At the HSE06 hybrid DFT level, the H interstitial (Hᵢ) in trigonal LiNbO₃ shows a free-to-bound emission linewidth at 300 K (hole capture in charge state 0) of 0.67 eV.

According to HSE06 hybrid DFT, Ag₅S₄Sb(100) surface (Cmc2₁) (S termination above 2 Ag, from the bulk band edges) has an electron affinity χ of 4.1 eV.

At the r2SCAN meta-GGA level, the vacancy-Al pair (V_Sc–Al_Sc) in cubic O₃Sc₂ (Ia3̄) (remark: the host may rearrange around Al_Sc–v_Sc(+1); the host may rearrange around v_Sc(+1)) shows a complex binding energy for Al_Sc⁰ + V_Sc⁺ → (Al_Sc–V_Sc)⁺ (positive if bound) of 0.49 eV.

According to r2SCAN meta-GGA, a random alloy of BP0.108As0.892 (F-43m) has a mixing enthalpy of 4.2 meV per atom, a regular-solution coefficient of the mixing energy of 0.088 eV per shared site, a density ρ of 5.00 g/cc and a volume expansion relative to Vegard's rule of 0.0 %.

At the HSE06 hybrid DFT level, scheelite-type KO₄Re(101) surface (K termination above O, from the bulk band edges) shows a VBM depth below vacuum of 7.8 eV.

According to HSE06 hybrid DFT, Bi₂Pt₄Sb₂Ti₃(101) surface (I4̄2m) (a half-occupied layer of Bi termination above Pt, from the bulk band edges) has an electron affinity χ of 3.6 eV.

According to r2SCAN meta-GGA, the (110) surface of cubic TiS2 (Fd-3m) (ending in half a plane of TiS2 over TiS2) has an outward displacement of the outermost Ti atoms relative to the slab centre of -0.52 Å and an outward displacement of the outermost S atoms relative to the slab centre of 0.10 Å.

At the HSE06 hybrid DFT level, the vacancy-N pair (V_O–N_O) in hexagonal La₂O₃ (P3̄m1) (remark: the host may rearrange around N_O–v_O(+8); N_O–v_O(+8) may not be converged; N_O–v_O(+7) has rearranged away from the named sites; N_O–v_O(+7) may not be converged; a level of N_O–v_O may be missing) shows an ε(8+/7+) − Ev of 0.53 eV and an Ec − ε(8+/7+) of 4.78 eV.

According to r2SCAN meta-GGA, Ag₂Mn₃O₁₂V₃ (C2/c) has a distance to the convex hull of 36 meV per atom, a cohesive energy of 5.26 eV per atom and a density ρ of 4.94 g/cc.

At the r2SCAN+rVV10 level, ordered Hg₀.₅Cd₀.₅S(110) surface (Pna2₁) (CdS termination above HgS, from the bulk band edges) shows an electron affinity χ of 5.2 eV.

At the r2SCAN meta-GGA level, KNa₂O₉P₃(100) surface (P1̄) (O termination above KO₂, from the bulk band edges) shows an electron affinity χ of 1.1 eV.

According to r2SCAN meta-GGA, thenardite-type Cd₂O₄Si(001) surface (2 O termination above Cd₂Si, from the bulk band edges) has a VBM depth below vacuum of 7.1 eV.

According to r2SCAN with HSE06 band edges, an Al-on-Hf substitution (Al_Hf) in Ge₂HfO₆ (C2/c) has a N_unpaired (q = +1) of 0.00, a N_unpaired (q = 0) of 1 and a N_unpaired (q = -1) of 0.00.

According to r2SCAN with HSE06 band edges, a Sb vacancy (V_Sb) in monoclinic O₆SbScSr₂ (in the growth environment that most promotes this defect) (remark: further charges may be stable) has a defect formation energy of the -3 charge state for EF at the valence band edge of 13.69 eV, a defect formation energy of the -4 charge state for EF at the valence band edge of 15.45 eV and a defect formation energy of the -5 charge state for EF at the valence band edge of 17.79 eV.

According to r2SCAN meta-GGA, the O-H pair (Oᵢ–Hᵢ) in alpha-quartz O₂Si (P3₂21) has an ε(+/0) − Ev of 1.23 eV and an ε(0/-) − Ev of 2.01 eV.

According to r2SCAN meta-GGA, OZn(213̄0) surface (P6₃mc) (OZn (out of Zn3O3) termination above Zn2O2 (out of Zn3O3) and Zn2O2) has an outward displacement of the outermost Zn atoms relative to the slab centre of -0.31 Å and an outward displacement of the outermost O atoms relative to the slab centre of -0.01 Å.

According to r2SCAN meta-GGA, Al₃Nb₂Ni(0001) surface (P6₃/mmc) (Nb termination above Ni) has a workfunction of 3.7 eV.

According to r2SCAN+rVV10 with HSE06 band edges, a N-on-Te substitution (N_Te) in Au₃NbTe₄ (P4̄3m) (in the growth environment that most promotes this defect) has a defect formation energy of the 0 charge state for EF at the valence band edge of 3.71 eV and a defect formation energy of the -1 charge state for EF at the valence band edge of 3.77 eV.

According to r2SCAN+U, a random alloy of Ni0.5Fe0.5Ta2O6 (P42/mnm) has a mixing enthalpy of 0.6 meV per atom, a regular-solution coefficient of the mixing energy of 0.022 eV per shared site, a net spin magnetic moment per atom of 0.00 μ_B/atom, a density ρ of 8.28 g/cc and a volume expansion relative to Vegard's rule of 0.0 %.

At the HSE06 hybrid DFT level, a native Nb interstitial (Nbᵢ) in ζ-Nb₂O₅ (remark: further charges may be stable) shows an ε(5+/4+) − Ev of 3.11 eV, an Ec − ε(5+/4+) of 0.99 eV, an ε(4+/3+) − Ev of 3.15 eV, an Ec − ε(4+/3+) of 0.95 eV, an ε(3+/2+) − Ev of 3.24 eV and an Ec − ε(3+/2+) of 0.86 eV.

At the r2SCAN meta-GGA level, the (101) surface of Ba3Sc2O7 (I4/mmm) (ending in O over Ba and O) shows a workfunction of 4.7 eV.

According to r2SCAN+U, Ba₂CrO₄(101) surface (Pnma) (2 O termination above Ba) has a height of occupied surface states above the valence-band maximum (VBM) of 0.63 eV, a surface LUMO depth below the bulk conduction band minimum of 0.37 eV and an azimuthally averaged tensile surface stress of 0.2 N/m.

According to HSE06 hybrid DFT, a Pm-on-Mg substitution (Pm_Mg) in columbite MgNb₂O₆ (remark: further charges may be stable) has an E_ZPL (hole capture, initial charge 0) of 4.40 eV, a relaxation energy E_rel (hole capture, initial charge 0) of 0.96 eV, a mean energy of the phonons coupled to hole capture by a centre of charge 0 of 82 meV, a lower bound to the Huang-Rhys S factor for hole capture at a centre in charge state 0 of 11.6, a classical barrier ΔEb for non-radiative hole capture in the 0 charge state of 3.10 eV and a PL band maximum ħω_max for radiative capture of a VBM hole in charge state 0 of 3.44 eV.

According to r2SCAN with HSE06 band edges, a Ti-on-Nb substitution (Ti_Nb) in Ca₄Nb₂O₉ (P2₁/c) (4e site (0.33, 0.51, 0.16)) has a ZPL energy for electron capture by the 0 charge state of 3.79 eV, a Franck-Condon shift dFC for capture of an electron by a center of charge 0 of 1.55 eV, a mean phonon energy ħω for electron capture at q = 0 of 56 meV, a Huang–Rhys factor (lower bound) for electron capture in the 0 charge state of 27.7, a classical activation energy for non-radiative electron capture by a centre of charge 0 of 0.81 eV and a luminescence band maximum for radiative capture of an electron by the defect with charge 0 of 2.24 eV.